Computed values

When a full inhibitor layer of 1-hexyne (bound by BuCCH + OH* → C6H9* + H2O) on a-HfO<sub>2</sub> with a surface OH coverage of 6.7 per nm² (5.0 molecules per nm² in a 1.19 nm² surface cell) is calculated with r2SCAN+rVV10 (remark: this method missed its lab check on layers' densities and losses; one patch of a glass that a learned potential made; the full layer is unfavourable at 200 °C and 100 Pa), the mean reaction energy per molecule is 0.74 eV and the ΔE<sub>r</sub> of re-attaching the weakest-held molecule is 0.89 eV.
We ran optB88-vdW//r2SCAN+rVV10 on a full inhibitor layer of HCOOH (bound by HCOOH → CHO2* + ½ H2) on bare Mo(110) surface (7.2 molecules per nm² in a 1.54 nm² surface cell) (remark: r2SCAN+rVV10 missed its lab check on layers' densities and losses; the full layer is bonded otherwise than a lone molecule) and found that its mean reaction energy per molecule is -2.16 eV and its ΔE<sub>r</sub> of re-attaching the weakest-held molecule is -2.11 eV.